DFT (r2SCAN) predicts that Ag2PbMnCl6 (R-3, #148) (remark: doubtful) has a mean electron effective mass of 1.21 electron masses.